First-principles data

CaMnCr4Se8 [F-43m] by PBEsol -> net magnetic moment 1.21 μB per atom